First-principles data

r2SCAN+rVV10 gives the reaction O-Zr(NMe2)3* + H2O → O-Zr(NMe2)2(OH)* + HNMe2 (co-reactant's ligand exchange; following O-H* + Zr(NMe2)4 → O-Zr(NMe2)3* + HNMe2; the grafted Zr is bonded to two O and one OH of the surface) on monoclinic HfO2(001) hydroxylated to 7.6 bridging OH/nm² (in-plane supercell area of 1.06 nm²) (remark: this method missed its lab check on barriers; a higher saddle may lie on the way; a lower path may exist; the barrier may be largely the molecule's release from another site; the path ends above the lowest product, and the step's own rise may be far lower) an effective barrier with desorption included (largest climb from any state to a later one along the reaction path) of 1.09 eV.
DD-PBE0 on HSE06 geometries gives the (O_C–Ti_Si) defect complex in 4H-silicon carbide (4H polytype, charge -1, spin 1/2, on the hexagonal site of C and the quasi-cubic site of Si, about Cs symmetry, nucleus: Ti with 1 O at 2.04 Å, 3 C at 2.07 to 2.30 Å and 1 Si at 2.61 Å, part of the defect and with the most spin) a spin-up minus spin-down electron count in the atom's Voronoi cell of 0.794 electrons.
HSE06//r2SCAN+rVV10 predicts that hydroxylated anatase TiO2(001), with 4.7 terminal OH per nm², after replacing 4.7 OH per nm² by Cl (1.28 nm² cell) has a ΔE_vac vs. the unmodified surface (referenced to the potential deep in the slab) of 0.65 eV.
TASK gives V_O near the a-Al2O3/bixbyite-In2O3(001) interface (depth 2.5 Å in bixbyite In2O3 (from interface 2), 4-fold In-coordinated site) (remark: one site in one model; the same calculation in HSE06 missed its lab check) a U_eff (q = +1) of 0.08 eV.
LAK on r2SCAN geometries gives a Zn atom (bonded to 4 O; 3.78 Å from the defect) at interstitial H (charge -1; as a hydroxyl; nearest metals Zn at 2.4 Å, Zn at 2.4 Å, In at 2.6 Å, Zn at 2.7 Å and In at 2.9 Å) in amorphous InZnO_x (In/Zn = 1/5) (remark: such values missed their lab check; a learned potential made the glass; it may ionize in a larger cell; metals trap two of the electrons, and in HSE06 such forms are almost never as stable as charge +1) a QCC C_Q for Zn-67 of 12.6 MHz.
LAK on r2SCAN geometries gives a Ga atom (bonded to 4 O; 3.76 Å from the defect) at an O vacancy (charge 0; the missing O was bonded to 3 Ga; nearest metals Ga at 1.6 Å, Ga at 1.6 Å, Ga at 2.7 Å, Ga at 3.1 Å and Ga at 3.6 Å) in a-Ga2O3 (remark: such values missed their lab check; a learned potential made the glass) a C_Q (e²qQ/h) of ⁷¹Ga of 22.0 MHz.
DD-PBE0 predicts that an O vacancy holding one H in amorphous In-Ta oxide (In:Ta = 5:1) (remark: a learned potential made the glass; not checked against measurements; in r2SCAN it would probably ionise first at some sites) has a spread (1σ) over sites in the smallest single-hop diffusion barrier of H among the cations, charge state +1 of 0.54 eV and a SD over sites of the lowest one-hop barrier from H on a metal to a hydroxyl, charge state +1 of 0.25 eV.
GGA-PBEsol gives Mg_3 on Ru(0001) with every fcc hollow filled by H (lowest-lying isomer found, unreacted with the support) (remark: the same calculation in r2SCAN+rVV10 missed its lab check) a cluster binding energy per atom vs. separated adatoms on the surface (positive = bound) of 0.22 eV, a ΔE for detaching one adatom to infinite separation on the surface of 0.52 eV, an energy per atom relative to the bulk metal of -0.04 eV and an E_b = (E_slab + n E_atom − E_cluster/slab)/n of 1.76 eV.
r2SCAN+rVV10 predicts that the etch step (*O)3Si(OCH3) + HF(g) + NH3(g) → (*O)2SiF(OCH3) + *OH + NH3(g) (HF breaking the Si-O back bond, with NH3 as the proton's relay) on (101) α-cristobalite SiO2 bearing 4.9 OCH3 groups per nm² (simulation cell of 1.63 nm²) has a highest occupied level of the slab relative to the vacuum level before reaction of -6.72 eV, a slab conduction band minimum (CBM) including surface states, relative to vacuum, before reaction of -0.48 eV, a slab HOMO energy vs. vacuum after reaction, with any gas-phase product removed of -6.62 eV and a lowest unoccupied energy level of the slab relative to vacuum after the reaction step and removal of any gaseous product of -0.46 eV.
r²SCAN predicts that an interstitial W atom in organosilicate glass (SiCOH) with 25% CH2 bridges (averaged over the lowest-energy site in each cell) (remark: not checked against measurements; the glass is a bond-switching model) has an ε(+2/+1) − E_v of 0.74 eV and an ε(+1/0) − E_v of 1.91 eV.
harmonic transition-state theory on optB88-vdW//rev-vdW-DF2 predicts that the reaction Mo((CH3)3CN)2(N(CH3)2)2* → Mo((CH3)3CN)(N(CH3)2)2* + (CH3)3CN* on Mo(321) precovered with 1.8 (CH3)3CN per nm² (1.67 nm² cell) (remark: the same calculation in rev-vdW-DF2 missed its lab check on clean surfaces' barriers; may be too fast, as any rise to the separated fragments isn't counted) has a log10 of the reactive sticking coefficient at 300 °C, neglecting site blocking by the layer of 0.0.
transition-state theory on r2SCAN+rVV10 gives an isolated manganese adatom on the (100) surface of copper subjected to 1.5% tensile biaxial strain (remark: not checked against measurements; the prefactor is assumed, and may be tenfold off) an atomic exchange rate per path, adatom with surface atom, at 25 °C of 0.039 s⁻¹, an atomic exchange rate per path, adatom with surface atom, at 100 °C of 25 s⁻¹, an atomic exchange rate per path, adatom with surface atom, at 250 °C of 39000 s⁻¹ and an atomic exchange rate per path, adatom with surface atom, at 400 °C of 2.3e+06 s⁻¹.
B2GP-PLYP-D3(BJ)//ωB97X-D3(BJ) predicts that the gas-phase dissociative ionization e⁻ + Y(NH2)(OEt)2 → Y(OEt)2⁺ + NH2 + 2 e⁻ (remark: not checked against measurements) has a 0 K thermochemical limit for the reaction of 9.36 eV.
r2SCAN+rVV10//rev-vdW-DF2 gives NH2NH adsorbed on Ir(111) precovered with 1.9 hfac per nm² (1.61 nm² cell, hfac: hexafluoroacetylacetonate) (remark: the same calculation in rev-vdW-DF2 missed its lab check on clean surfaces) a ΔE_form (ref. NH3(g) and H2(g)) of 0.01 eV.
r²SCAN predicts that an O atom (bonded to 2 Ga and 1 Zn; 3.24 Å from the defect) at an O vacancy (charge +2; the missing O was bonded to 4 Zn; nearest metals Zn at 1.6 Å, Zn at 1.9 Å, Zn at 2.2 Å, Zn at 2.5 Å and Zn at 3.1 Å) in amorphous Ga-Zn oxide (Ga:Zn = 1:5) (remark: not checked against measurements; a learned potential made the glass; includes a lasting rearrangement of the glass; without the cell's charged background, about 0.2 eV higher per unit of positive charge; with the core hole its sign may differ) has an O 1s BE shift (initial state only) vs. mean O BE of the defect-free film of 0.15 eV and an O 1s binding energy shift in the initial-state approximation, relative to the same atom without the defect of -0.08 eV.
transition-state theory on ωB97M-V//r2SCAN+rVV10 gives the reaction PH3(g) → PH2* + H* (dissociative adsorption; PH2 goes to the Al atom and H to the Sb atom) at two bonded surface atoms (bare Al and bare Sb) on clean AlSb(110) (1.61 nm² cell) (remark: r2SCAN+rVV10 missed its lab check on barriers) a common logarithm of the barrier-crossing frequency per free site, in s⁻¹, from the gas at 1 Torr and 400 °C of -2.6, a common logarithm of the barrier-crossing frequency per free site, in s⁻¹, from the gas at 1 Torr and 550 °C of -1.5, a common logarithm of the barrier-crossing frequency per free site, in s⁻¹, from the gas at 1 Torr and 700 °C of -0.8, a log10 k (s⁻¹) for barrier crossing from the adsorbed state, 400 °C of 1.1, a log10 k (s⁻¹) for barrier crossing from the adsorbed state, 550 °C of 3.2 and a log10 k (s⁻¹) for barrier crossing from the adsorbed state, 700 °C of 4.7.
r2SCAN with HSE06 band edges gives a Re_Al center in GaAl7N8 (space group Cm) (ordered alloy, 4b site with 4 N nearest neighbors at an average distance of 1.89 Å, under the growth conditions most favorable for the defect, Δμ_Re = 0 eV and Δμ_Al = -2.23 eV relative to the elemental phases) (remark: an unsure finite-size correction; not checked against measurements) a charge-state +4 formation energy (E_F at the VB maximum) of -1.53 eV, a charge-state +3 formation energy (E_F at the VB maximum) of -1.38 eV and a charge-state -3 formation energy (E_F at the VB maximum) of 19.94 eV.
r²SCAN predicts that an O atom (bonded to 1 In and 2 Zn; 2.85 Å from the defect) at an O vacancy holding one H (charge +1; as H on metal; the missing O was bonded to 3 In and 1 Ga; nearest metals Ga at 1.7 Å, In at 2.4 Å, In at 2.4 Å, In at 2.8 Å and Zn at 3.5 Å) in amorphous In-Ga-Zn oxide (In:Ga:Zn = 5:1:6) (remark: such values missed their lab check; a learned potential made the glass) has a ¹⁷O NMR quadrupolar coupling parameter C_Q of 4.37 MHz and an asymmetry parameter of the nuclear quadrupole interaction of 0.59.
GGA-PBEsol predicts that the band of the O-H stretch of OH bonded to two Al (one mode per cell) at the reacting site after the step O-SiMe3* + TiCl4 → O-TiCl3* + SiMe3Cl (earlier: SiMe3(NMe2) binds at O-H and loses NMe2 as HNMe2) on hydroxylated alpha-Al2O3 (0001) carrying 15.3 × 10¹⁴ bridging OH/cm² (in-plane cell area of 1.4 nm²) (remark: not checked against measurements; the product may have lower forms; rough, from few k-points) has an IR band intensity per simulation cell (sum over both field directions parallel to the surface) of 13 km/mol.
r2SCAN with HSE06 band edges gives a P_O center in HZO (HfZrO4) (space group P-1) (ordered alloy, Wyckoff 2i, site environment 1 Hf + 2 Zr + 1 O, d_avg = 2.20 Å) (remark: an unsure finite-size correction; the host's gap may be too narrow; this method missed its lab check) an ε(+7/+5) − E_v of 1.84 eV and an E_c − ε(+7/+5) of 3.54 eV.
ωB97X-D3(BJ) predicts that the gas-phase reaction Hf(CH3O)3Cp + Si(OH)2(OSiH3)2 → Hf(OSi(OH)(OSiH3)2)(CH3O)2Cp + CH3OH (second reactant: a molecular model of a geminal silanol; surface modeled: silica) has a ΔS_r(T = 298 K, P = 1 bar) of -49.1 J/(mol K).
LAK on r2SCAN geometries predicts that a Ga atom (bonded to 5 O; 2.83 Å from the defect) at interstitial H (charge +1; as a hydroxyl; nearest metals Zn at 2.5 Å, Ga at 2.6 Å, In at 2.6 Å, Ga at 2.8 Å and Ga at 2.8 Å) in amorphous 1:4:1 indium-gallium-zinc oxide (remark: such values missed their lab check; a learned potential made the glass; includes a lasting rearrangement of the glass) has a C_Q (e²qQ/h) of ⁷¹Ga of -17.2 MHz.
binary-encounter-Bethe (BEB) theory on G0W0 levels//ωB97X-D3(BJ) gives gaseous WO2(OiPr)2 (name: diisopropoxodioxotungsten) (remark: not checked against measurements) a rate coefficient for ionization by electron impact (Maxwell–Boltzmann distribution, k_BT_e = 2 eV) of 3.7e-16 m³/s, a rate coefficient for ionization by electron impact (Maxwell–Boltzmann distribution, k_BT_e = 3 eV) of 3.8e-15 m³/s, a rate coefficient for ionization by electron impact (Maxwell–Boltzmann distribution, k_BT_e = 5 eV) of 2.9e-14 m³/s and a rate coefficient for ionization by electron impact (Maxwell–Boltzmann distribution, k_BT_e = 10 eV) of 1.7e-13 m³/s.
LAK on r2SCAN geometries predicts that an In atom (bonded to 6 O at 2.18 to 2.30 Å) in a-In2O3 (defect-free, melt-quenched sample 6) (remark: such values missed their lab check, which had only other elements; a learned potential made the glass) has a quadrupole coupling constant C_Q of ¹¹⁵In of 123 MHz.